Compound & Space group & Method & Hole eff. mass (b direction) [m_0] & mh* along a [m_0] \\
\hline
Na3Ce2PrS6 & C2/m & r2SCAN & 33 & 33 \\